Computed values

HSE06-D3(BJ) on r2SCAN+rVV10 geometries run on single HCl on free-standing 1L h-BN (one molecule) with a 13-atom vacancy of the three hexagons about one B, each of the 9 rim atoms bonded to one H, physisorbed configuration finished: computed band gap at Γ for a periodic sheet of 92 atoms = 5.19 eV